BiNbNa₂O₆ (R3̄); MACE-MPA-0 (machine-learned potential); volume 13.1 Å³ per atom
NiTeO₄ (P2₁/c); PBE+U; volume 11.4 Å³ per atom